Calculated properties

[r2SCAN meta-GGA] rhombohedral Ni3RhGa4 [R3]: mean interband ε2 from 800 to 2500 nm = 28
[r2SCAN meta-GGA] tetragonal BaIr2GaGe [I4mm]: mean interband ε2 from 800 to 2500 nm = 13
[r2SCAN meta-GGA] tetragonal Y2MgInC [P4/mmm]: mean interband ε2 from 800 to 2500 nm = 16
[r2SCAN meta-GGA] CuSbS [Pmn21]: mean interband ε2 from 800 to 2500 nm = 25
[r2SCAN meta-GGA] tetragonal Mo5CrSi2 [P-4m2]: mean interband ε2 from 800 to 2500 nm = 44
[r2SCAN meta-GGA] ZrPt2Cu [Pmmn]: mean interband ε2 from 800 to 2500 nm = 23
[r2SCAN meta-GGA] orthorhombic BaPd5Ga2 [Immm]: mean interband ε2 from 800 to 2500 nm = 28
[r2SCAN meta-GGA] ZrNb2Sb [Cmcm]: mean interband ε2 from 800 to 2500 nm = 41
[r2SCAN meta-GGA] monoclinic Pd8Ga2Bi [C2/m]: mean interband ε2 from 800 to 2500 nm = 36
[r2SCAN meta-GGA] orthorhombic Sm2ReC2 [Pnma]: mean interband ε2 from 800 to 2500 nm = 22
[r2SCAN meta-GGA] tetragonal MgGa3 [I4/mmm]: mean interband ε2 from 800 to 2500 nm = 74
[r2SCAN meta-GGA] LaRh2GeBi [P4/nmm]: mean interband ε2 from 800 to 2500 nm = 33
[r2SCAN meta-GGA] tetragonal MoPt6Cu [P4/mmm]: mean interband ε2 from 800 to 2500 nm = 72
[r2SCAN meta-GGA] orthorhombic LaRhAs2 [Cmcm]: mean interband ε2 from 800 to 2500 nm = 25
[r2SCAN meta-GGA] hexagonal TaIrGa [P-6m2]: mean interband ε2 from 800 to 2500 nm = 7.9
[r2SCAN meta-GGA] tetragonal TiNi3Al2 [P4/mmm]: mean interband ε2 from 800 to 2500 nm = 27
[r2SCAN meta-GGA] tetragonal MnPt3 [I4/mmm]: mean interband ε2 from 800 to 2500 nm = 53
[r2SCAN meta-GGA] hexagonal HfNiCuAl [P63mc]: mean interband ε2 from 800 to 2500 nm = 27
[r2SCAN meta-GGA] tetragonal Mn2FeNiN [P4/mmm]: mean interband ε2 from 800 to 2500 nm = 24
[r2SCAN meta-GGA] monoclinic Hf2Rh3Zn2 [C2/m]: mean interband ε2 from 800 to 2500 nm = 27
[r2SCAN meta-GGA] orthorhombic Mg2Pt5Sn [Pbam]: mean interband ε2 from 800 to 2500 nm = 45
[r2SCAN meta-GGA] hexagonal Sc3IrGa2Al3 [P-62m]: mean interband ε2 from 800 to 2500 nm = 29
[r2SCAN meta-GGA] Hf3NiRh2Al3 [P-62m]: mean interband ε2 from 800 to 2500 nm = 27
[r2SCAN meta-GGA] hexagonal TiCoGa [P-62m]: mean interband ε2 from 800 to 2500 nm = 24